Relaxed structures from a DFT study of CH3CHI adsorbed on Ru(0001) precovered with 1.3 PhEt per nm²

They can include metastable forms and reference structures, such as a clean host or a free molecule. Learned potentials proposed many of the starting structures, and made any amorphous part.

A slab (C18H24IRu100), relaxed in rev-vdW-DF2 with the first 50 atoms held:
143
Lattice="13.5531 0 0 -6.7765 11.7373 0 0 0 25" pbc="T T F"
Ru 0 1.565 6
Ru 2.711 1.565 6
Ru 5.421 1.565 6
Ru 8.132 1.565 6
Ru 10.842 1.565 6
Ru -1.355 3.912 6
Ru 1.355 3.912 6
Ru 4.066 3.912 6
Ru 6.777 3.912 6
Ru 9.487 3.912 6
Ru -2.711 6.26 6
Ru 0 6.26 6
Ru 2.711 6.26 6
Ru 5.421 6.26 6
Ru 8.132 6.26 6
Ru -4.066 8.607 6
Ru -1.355 8.607 6
Ru 1.355 8.607 6
Ru 4.066 8.607 6
Ru 6.776 8.607 6
Ru -5.421 10.955 6
Ru -2.711 10.955 6
Ru 0 10.955 6
Ru 2.711 10.955 6
Ru 5.421 10.955 6
Ru 1.355 0.782 8.138
Ru 4.066 0.782 8.138
Ru 6.777 0.782 8.138
Ru 9.487 0.782 8.138
Ru 12.198 0.782 8.138
Ru 0 3.13 8.138
Ru 2.711 3.13 8.138
Ru 5.421 3.13 8.138
Ru 8.132 3.13 8.138
Ru 10.843 3.13 8.138
Ru -1.355 5.477 8.138
Ru 1.355 5.477 8.138
Ru 4.066 5.477 8.138
Ru 6.777 5.477 8.138
Ru 9.487 5.477 8.138
Ru -2.711 7.825 8.138
Ru 0 7.825 8.138
Ru 2.711 7.825 8.138
Ru 5.421 7.825 8.138
Ru 8.132 7.825 8.138
Ru -4.066 10.172 8.138
Ru -1.355 10.172 8.138
Ru 1.355 10.172 8.138
Ru 4.066 10.172 8.138
Ru 6.777 10.172 8.138
Ru 6.776 8.605 10.244
Ru -0.001 10.959 10.244
Ru 0.002 1.565 10.269
Ru 2.711 1.566 10.289
Ru 5.422 1.561 10.279
Ru 8.132 1.557 10.277
Ru 10.841 1.566 10.287
Ru -1.349 3.902 10.267
Ru 1.355 3.908 10.266
Ru 4.065 3.915 10.279
Ru 6.774 3.91 10.275
Ru 9.488 3.918 10.271
Ru 0.001 6.25 10.287
Ru -2.718 6.26 10.265
Ru 2.716 6.257 10.264
Ru 5.424 6.263 10.274
Ru 8.131 6.262 10.278
Ru -4.06 8.61 10.275
Ru -1.35 8.603 10.267
Ru 1.352 8.594 10.281
Ru 4.068 8.61 10.268
Ru -5.416 10.949 10.277
Ru 5.42 10.949 10.277
Ru -2.708 10.958 10.29
Ru 2.708 10.957 10.286
Ru 1.365 0.815 12.331
Ru 12.188 0.819 12.328
Ru 0.009 3.101 12.332
Ru 2.72 3.124 12.338
Ru 10.832 3.117 12.33
Ru 5.4 3.173 12.333
Ru 8.151 3.177 12.325
Ru 4.045 5.449 12.327
Ru 6.772 5.434 12.342
Ru 9.476 5.452 12.331
Ru -2.716 7.805 12.343
Ru 0.031 7.8 12.326
Ru 2.709 7.802 12.319
Ru -4.057 10.19 12.34
Ru 4.067 10.186 12.343
Ru 4.019 0.809 12.358
Ru 6.781 0.842 12.423
Ru 9.531 0.806 12.355
Ru -1.36 5.452 12.354
Ru 1.376 5.479 12.36
Ru 5.387 7.793 12.409
Ru 8.15 7.811 12.371
Ru -1.374 10.156 12.359
Ru 1.381 10.156 12.371
Ru 6.779 10.21 12.374
H 1.237 5.676 14.316
C 5.545 0.077 14.429
C 8.005 0.144 14.439
C 5.428 9.386 14.415
C 6.588 7.212 14.463
C 5.344 7.94 14.549
C 7.877 7.876 14.51
C 7.905 9.319 14.483
C 0.057 9.694 14.477
C 6.691 10.086 14.521
C -1.218 10.365 14.497
C 1.289 10.433 14.51
C 6.755 0.861 14.563
H 4.602 0.58 14.705
H 8.918 0.696 14.723
H 4.529 9.961 14.697
H 6.565 6.151 14.757
I -1.935 6.308 14.833
H 3.219 7.752 14.832
H 0.092 8.642 14.78
H -4.718 9.822 14.783
H -2.072 9.851 14.947
H 6.706 11.099 14.931
H 5.824 2.755 14.954
H 7.594 2.791 14.982
H 4.121 6.247 15.031
H 8.711 7.345 14.974
H 2.169 9.969 14.961
H 0.535 4.289 15.224
C 6.716 2.186 15.285
C 4.158 7.33 15.258
C 0.867 5.319 15.417
H 1.805 5.318 15.995
C -0.127 6.189 15.987
H 0.155 7.186 16.347
C 6.695 2.014 16.81
C 4.191 7.56 16.774
H 4.197 8.634 17.013
H 5.811 1.443 17.13
H 7.591 1.478 17.158
H 5.092 7.112 17.219
H 6.669 2.993 17.311
H 3.311 7.11 17.259

A slab (C18H24IRu100), relaxed in rev-vdW-DF2 with the first 50 atoms held:
143
Lattice="13.5531 0 0 -6.7765 11.7373 0 0 0 25" pbc="T T F"
Ru 0 1.565 6
Ru 2.711 1.565 6
Ru 5.421 1.565 6
Ru 8.132 1.565 6
Ru 10.842 1.565 6
Ru -1.355 3.912 6
Ru 1.355 3.912 6
Ru 4.066 3.912 6
Ru 6.777 3.912 6
Ru 9.487 3.912 6
Ru -2.711 6.26 6
Ru 0 6.26 6
Ru 2.711 6.26 6
Ru 5.421 6.26 6
Ru 8.132 6.26 6
Ru -4.066 8.607 6
Ru -1.355 8.607 6
Ru 1.355 8.607 6
Ru 4.066 8.607 6
Ru 6.776 8.607 6
Ru -5.421 10.955 6
Ru -2.711 10.955 6
Ru 0 10.955 6
Ru 2.711 10.955 6
Ru 5.421 10.955 6
Ru 1.355 0.782 8.138
Ru 4.066 0.782 8.138
Ru 6.777 0.782 8.138
Ru 9.487 0.782 8.138
Ru 12.198 0.782 8.138
Ru 0 3.13 8.138
Ru 2.711 3.13 8.138
Ru 5.421 3.13 8.138
Ru 8.132 3.13 8.138
Ru 10.843 3.13 8.138
Ru -1.355 5.477 8.138
Ru 1.355 5.477 8.138
Ru 4.066 5.477 8.138
Ru 6.777 5.477 8.138
Ru 9.487 5.477 8.138
Ru -2.711 7.825 8.138
Ru 0 7.825 8.138
Ru 2.711 7.825 8.138
Ru 5.421 7.825 8.138
Ru 8.132 7.825 8.138
Ru -4.066 10.172 8.138
Ru -1.355 10.172 8.138
Ru 1.355 10.172 8.138
Ru 4.066 10.172 8.138
Ru 6.777 10.172 8.138
Ru 8.131 1.564 10.243
Ru -0.001 6.261 10.244
Ru 0.002 1.567 10.283
Ru 2.711 1.565 10.284
Ru 5.421 1.566 10.27
Ru 10.837 1.57 10.28
Ru -1.349 3.915 10.29
Ru 1.35 3.916 10.279
Ru 4.063 3.914 10.275
Ru 6.776 3.91 10.267
Ru 9.488 3.911 10.267
Ru -2.716 6.266 10.268
Ru 2.705 6.264 10.273
Ru 5.421 6.258 10.275
Ru 8.13 6.255 10.265
Ru -4.069 8.61 10.288
Ru -1.361 8.606 10.28
Ru 1.361 8.602 10.289
Ru 4.07 8.607 10.295
Ru 6.778 8.611 10.286
Ru -5.417 10.956 10.262
Ru -2.712 10.956 10.269
Ru 0.003 10.957 10.264
Ru 2.707 10.958 10.279
Ru 5.42 10.956 10.262
Ru 1.372 0.797 12.335
Ru 4.036 0.766 12.332
Ru 12.233 0.79 12.322
Ru 2.746 3.096 12.331
Ru 5.378 3.15 12.336
Ru 10.855 3.131 12.34
Ru 4.099 5.453 12.326
Ru 6.772 5.455 12.319
Ru 9.475 5.485 12.318
Ru -2.743 7.847 12.343
Ru 4.08 10.147 12.328
Ru -4.036 10.187 12.333
Ru -1.394 10.183 12.321
Ru 1.372 10.17 12.342
Ru 6.778 10.219 12.346
Ru 6.745 0.766 12.371
Ru 9.533 0.755 12.41
Ru 0.007 3.079 12.356
Ru 8.135 3.156 12.368
Ru 1.399 5.449 12.416
Ru -1.386 5.468 12.37
Ru 5.417 7.822 12.374
Ru 8.143 7.829 12.381
Ru -0.001 7.858 12.364
Ru 2.742 7.85 12.356
H 6.724 10.419 14.264
C 8.245 0.039 14.429
C 9.444 2.189 14.44
C 0.156 4.793 14.445
C 1.326 6.959 14.426
C 6.97 0.727 14.516
C 6.962 2.163 14.486
C 8.191 2.917 14.507
C -1.129 5.465 14.511
C -1.155 6.903 14.479
C 0.065 7.668 14.506
C 9.503 0.748 14.553
C 1.404 5.517 14.557
H 10.357 2.736 14.73
H 0.178 3.729 14.733
H 2.233 7.524 14.704
H 1.483 10.711 14.716
H 6.039 2.678 14.781
I 6.864 7.276 14.757
H -2.084 7.408 14.777
H 6.112 0.198 14.938
H 3.512 5.372 14.938
H 0.046 8.667 14.948
H 3.984 10.784 14.921
H 11.601 0.605 14.961
H 2.649 3.831 15.023
H 8.188 3.914 14.954
H -1.974 4.934 14.956
H -5.321 10.143 15.221
C 10.663 0.097 15.266
C 2.571 4.902 15.293
C 7.148 10.2 15.393
H 6.885 11.138 15.908
C 6.544 9.039 15.974
H 5.475 9.065 16.224
C 10.511 0.136 16.792
C 2.449 5.06 16.814
H 2.405 6.123 17.099
H 2.82 11.349 17.11
H 10.446 1.173 17.156
H 1.536 4.573 17.188
H 3.311 4.607 17.324
H 4.591 11.391 17.286

A slab (C18H24IRu100), relaxed in rev-vdW-DF2 with the first 50 atoms held:
143
Lattice="13.5531 0 0 -6.7765 11.7373 0 0 0 25" pbc="T T F"
Ru 0 1.565 6
Ru 2.711 1.565 6
Ru 5.421 1.565 6
Ru 8.132 1.565 6
Ru 10.842 1.565 6
Ru -1.355 3.912 6
Ru 1.355 3.912 6
Ru 4.066 3.912 6
Ru 6.777 3.912 6
Ru 9.487 3.912 6
Ru -2.711 6.26 6
Ru 0 6.26 6
Ru 2.711 6.26 6
Ru 5.421 6.26 6
Ru 8.132 6.26 6
Ru -4.066 8.607 6
Ru -1.355 8.607 6
Ru 1.355 8.607 6
Ru 4.066 8.607 6
Ru 6.776 8.607 6
Ru -5.421 10.955 6
Ru -2.711 10.955 6
Ru 0 10.955 6
Ru 2.711 10.955 6
Ru 5.421 10.955 6
Ru 1.355 0.782 8.138
Ru 4.066 0.782 8.138
Ru 6.777 0.782 8.138
Ru 9.487 0.782 8.138
Ru 12.198 0.782 8.138
Ru 0 3.13 8.138
Ru 2.711 3.13 8.138
Ru 5.421 3.13 8.138
Ru 8.132 3.13 8.138
Ru 10.843 3.13 8.138
Ru -1.355 5.477 8.138
Ru 1.355 5.477 8.138
Ru 4.066 5.477 8.138
Ru 6.777 5.477 8.138
Ru 9.487 5.477 8.138
Ru -2.711 7.825 8.138
Ru 0 7.825 8.138
Ru 2.711 7.825 8.138
Ru 5.421 7.825 8.138
Ru 8.132 7.825 8.138
Ru -4.066 10.172 8.138
Ru -1.355 10.172 8.138
Ru 1.355 10.172 8.138
Ru 4.066 10.172 8.138
Ru 6.777 10.172 8.138
Ru 2.707 6.262 10.243
Ru -0.002 1.562 10.261
Ru 2.711 1.562 10.291
Ru 5.425 1.56 10.278
Ru 8.131 1.565 10.277
Ru 10.839 1.568 10.276
Ru -1.355 3.913 10.264
Ru 1.355 3.907 10.277
Ru 4.062 3.906 10.273
Ru 6.778 3.912 10.253
Ru 9.489 3.909 10.279
Ru -2.71 6.259 10.276
Ru -0.002 6.267 10.27
Ru 5.419 6.262 10.273
Ru 8.131 6.253 10.277
Ru -4.064 8.605 10.286
Ru -1.348 8.609 10.278
Ru 1.353 8.601 10.278
Ru 4.065 8.607 10.28
Ru 6.774 8.614 10.296
Ru -5.417 10.957 10.264
Ru -2.711 10.952 10.274
Ru 0.003 10.956 10.279
Ru 2.712 10.954 10.263
Ru 5.424 10.962 10.27
Ru 4.108 0.793 12.331
Ru 6.781 0.782 12.344
Ru 9.459 0.796 12.327
Ru -0.033 3.139 12.321
Ru 2.746 3.109 12.333
Ru 5.457 3.107 12.327
Ru 8.124 3.109 12.333
Ru 10.828 3.144 12.326
Ru -1.374 5.444 12.319
Ru 6.765 5.435 12.317
Ru -0.022 7.844 12.345
Ru 5.421 7.821 12.332
Ru -2.671 7.85 12.34
Ru -4.046 10.167 12.324
Ru -1.334 10.186 12.332
Ru 1.348 10.207 12.329
Ru 4.046 10.201 12.316
Ru 1.414 0.803 12.441
Ru 12.148 0.813 12.428
Ru 1.322 5.463 12.364
Ru 4.09 5.453 12.37
Ru 9.493 5.461 12.39
Ru 8.123 7.799 12.353
Ru 2.719 7.864 12.409
Ru 6.776 10.14 12.438
H -2.597 8.174 14.297
C 1.424 6.949 14.422
C 12.114 0.063 14.528
C -0.728 1.305 14.508
C 0.736 1.311 14.509
C 2.793 4.88 14.473
C 1.491 5.505 14.503
C 3.995 5.665 14.52
C 3.884 7.109 14.46
C 6.08 10.54 14.524
C -6.04 10.556 14.515
C 1.481 0.082 14.557
C 2.606 7.782 14.553
I 8.404 6.362 14.748
H 0.468 7.419 14.708
H 2.869 3.825 14.769
H 4.773 7.678 14.771
H 11.101 0.059 14.938
H -1.235 2.191 14.899
H 1.221 2.201 14.924
H 0.649 4.962 14.939
H 4.902 5.224 14.94
H -5.521 9.677 14.911
H 3.41 0.939 15.011
H 1.575 9.617 14.975
H 3.332 9.74 15.044
H 5.587 9.666 14.957
H -3.383 10.912 14.963
H -1.953 6.717 15.159
C 2.808 0.055 15.292
C 2.487 9.083 15.312
C -2.5 7.645 15.384
H -1.854 8.355 15.928
C -3.782 7.455 16.014
H -4.322 8.335 16.389
C 2.615 0.01 16.814
C 2.444 8.871 16.831
H 1.585 8.244 17.117
H -4.742 10.862 17.115
H 2.075 0.901 17.169
H 3.358 8.371 17.186
H -3.19 11.708 17.328
H 2.353 9.832 17.357

A slab (C18H24IRu100), relaxed in rev-vdW-DF2 with the first 50 atoms held:
143
Lattice="13.5531 0 0 -6.7765 11.7373 0 0 0 25" pbc="T T F"
Ru 0 1.565 6
Ru 2.711 1.565 6
Ru 5.421 1.565 6
Ru 8.132 1.565 6
Ru 10.842 1.565 6
Ru -1.355 3.912 6
Ru 1.355 3.912 6
Ru 4.066 3.912 6
Ru 6.777 3.912 6
Ru 9.487 3.912 6
Ru -2.711 6.26 6
Ru 0 6.26 6
Ru 2.711 6.26 6
Ru 5.421 6.26 6
Ru 8.132 6.26 6
Ru -4.066 8.607 6
Ru -1.355 8.607 6
Ru 1.355 8.607 6
Ru 4.066 8.607 6
Ru 6.776 8.607 6
Ru -5.421 10.955 6
Ru -2.711 10.955 6
Ru 0 10.955 6
Ru 2.711 10.955 6
Ru 5.421 10.955 6
Ru 1.355 0.782 8.138
Ru 4.066 0.782 8.138
Ru 6.777 0.782 8.138
Ru 9.487 0.782 8.138
Ru 12.198 0.782 8.138
Ru 0 3.13 8.138
Ru 2.711 3.13 8.138
Ru 5.421 3.13 8.138
Ru 8.132 3.13 8.138
Ru 10.843 3.13 8.138
Ru -1.355 5.477 8.138
Ru 1.355 5.477 8.138
Ru 4.066 5.477 8.138
Ru 6.777 5.477 8.138
Ru 9.487 5.477 8.138
Ru -2.711 7.825 8.138
Ru 0 7.825 8.138
Ru 2.711 7.825 8.138
Ru 5.421 7.825 8.138
Ru 8.132 7.825 8.138
Ru -4.066 10.172 8.138
Ru -1.355 10.172 8.138
Ru 1.355 10.172 8.138
Ru 4.066 10.172 8.138
Ru 6.777 10.172 8.138
Ru 5.425 1.565 10.246
Ru -0.003 6.26 10.244
Ru 2.712 10.962 10.242
Ru -0.004 1.567 10.289
Ru 2.711 1.57 10.275
Ru 8.127 1.569 10.289
Ru 10.845 1.565 10.273
Ru -1.35 3.92 10.276
Ru 1.348 3.916 10.288
Ru 4.065 3.911 10.269
Ru 6.781 3.905 10.28
Ru 9.489 3.915 10.273
Ru -2.705 6.263 10.285
Ru 2.711 6.268 10.278
Ru 5.429 6.264 10.266
Ru 8.139 6.257 10.276
Ru -4.064 8.606 10.286
Ru -1.355 8.604 10.28
Ru 1.371 8.615 10.277
Ru 4.067 8.619 10.262
Ru 6.775 8.616 10.266
Ru -5.418 10.959 10.27
Ru -2.701 10.954 10.273
Ru -0.004 10.959 10.269
Ru 5.408 10.956 10.271
Ru 1.324 0.786 12.324
Ru 9.52 0.777 12.322
Ru 12.208 0.811 12.329
Ru 2.688 3.111 12.329
Ru 5.42 3.118 12.349
Ru 8.185 3.138 12.338
Ru 10.818 3.103 12.329
Ru 4.084 5.474 12.338
Ru 9.461 5.465 12.328
Ru 5.428 7.831 12.329
Ru 8.172 7.832 12.326
Ru 2.71 7.857 12.328
Ru -4.087 10.143 12.323
Ru -1.348 10.172 12.348
Ru 1.387 10.178 12.312
Ru 6.818 10.192 12.328
Ru 4.02 0.763 12.383
Ru 6.83 0.76 12.443
Ru 0.004 3.079 12.359
Ru -1.396 5.454 12.413
Ru 1.385 5.472 12.365
Ru 6.794 5.487 12.357
Ru -2.756 7.855 12.352
Ru 0.009 7.856 12.366
Ru 4.099 10.197 12.5
C -0.08 4.742 14.42
C -1.304 6.878 14.446
C 4.384 10.042 14.375
C -1.335 11.594 14.395
C 4.166 0.539 14.521
C 4.149 1.967 14.476
C 6.639 1.999 14.486
C 5.383 2.727 14.474
C 1.188 5.441 14.508
C 1.18 6.877 14.48
C -0.058 7.616 14.51
C 6.7 0.566 14.593
C -1.347 5.435 14.552
I 5.436 6.353 14.61
H -0.076 3.672 14.692
H -2.22 7.42 14.733
H 6.538 10.356 14.669
H -1.338 10.525 14.681
H 9.526 1.047 14.792
H 3.229 2.482 14.785
H 7.526 2.573 14.785
H 2.099 7.4 14.78
H 1.308 10.671 14.821
H 10.985 3.715 14.947
H 2.053 4.922 14.928
H -3.471 11.724 14.906
H 5.372 3.697 14.972
H 10.116 5.255 15.007
H -0.06 8.608 14.967
H 3.495 9.762 14.975
C 5.589 10.227 15.235
C -2.484 4.767 15.29
C 1.009 11.589 15.379
C 9.022 0.674 15.707
H 5.722 9.379 15.933
H 5.468 11.141 15.851
H 9.756 0.066 16.254
H 8.774 1.548 16.33
H 0.554 11.232 16.325
C -2.298 4.809 16.812
H -1.37 4.298 17.11
H -2.244 5.847 17.175
H 10.415 4.314 17.321
